| crystal | space group | case | method | result | lab value |
|---|---|---|---|---|---|
| S24SnV16 | P-1 | - | r2SCAN | formation enthalpy -1.2 eV per atom | - |
| Al6Ba16CuS40Sb8Ta | Cm | - | HSEsol | net spin moment 0.0 μ_B/atom | - |
| B2CLa (0001) | R-3m | - | r2SCAN | workfunction 2.3 eV | - |
| Ca7F48Ge7Pb2 | R3 | - | r2SCAN | bulk modulus B 13 GPa | - |
| PS4Zr3 | P63/mmc | - | r2SCAN | bulk modulus B 32 GPa | - |
| NaHf4B6Bi2 | P-3m1 | - | r2SCAN | net spin moment 0.0 μ_B/atom | - |
| AgHg7Mg8Te16 | P-4 | - | r2SCAN | bulk modulus B 38 GPa | - |
| Rb2CaSnO4 | Pnnm | - | r²SCAN+rVV10 | ρ 5.22 g/cm^3; formation energy ΔEcp relative to the most competing phases 23 meV/atom; energy of cohesion 4.48 eV per atom | - |
| Cl3GeTl | P21/m | - | r²SCAN+rVV10 | calculated E_gap 3.5 eV | - |
| Cd2F5H4N | Pnma | - | r2SCAN | atomic volume 10 Å³ per atom | - |
| Cu3ISe48Ti24Zn | Pm | - | r²SCAN+rVV10 | exfoliation energy 9.2 meV/Å^2 | - |
| Rb2Te3 | Cmc21 | - | HSE06 | calculated E_gap 1.1 eV | - |
| SV | P63/mmc | - | r2SCAN | ferromagnetic stabilization energy relative to the lowest competing magnetic order -353 meV per magnetic atom | - |
| Ag8Li2Mg5Pb5S20 | I-4 | - | r²SCAN+rVV10 | bulk modulus B 70 GPa | - |
| Ni5Zn4Si2 | Immm | - | r2SCAN | shear modulus 55 GPa; Young modulus 147 GPa | - |
| 2H β-GaSe | - | - | r²SCAN+rVV10 | barrier height for layer gliding 1.26 meV/Å^2 | - |
| Pd7Se4 | P-43m | - | HSE06 | ρ 8.64 g/cm^3; formation energy ΔEcp relative to the most competing phases 242 meV/atom | Pd7Se4 (P21212): density 9.39 g/cm³ (annealed at 405 C) |
| BaBeFO4P | P21/c | - | HSE06 | calculated E_gap 7.6 eV | - |
| MgSc4Al6O16 | C2/m | neutral O vacancy | r2SCAN | change in total cell magnetization due to one vacancy 0.00 μ_B | - |
| Cd2MgSe3 (010) | Imm2 | - | r²SCAN+rVV10 | ionization potential (IP) 6.3 eV | - |
| full-Heusler GeRu2V | - | - | PBEsol | bulk modulus B 263 GPa | - |
| MgN2Th | R-3m | - | r2SCAN | formation enthalpy -1.3 eV per atom | - |
| O12Pt2Ru3Zn | Cmm2 | - | r2SCAN | formation enthalpy -1.0 eV per atom | - |
| Be3Te4Zn | I-42m | H interstitial defect (H_i) | the study of a defect (r²SCAN+rVV10, against HSE06's band edges) | defect formation energy for a midgap Fermi level, minimized over the allowed atomic chemical potentials 1.73 eV | - |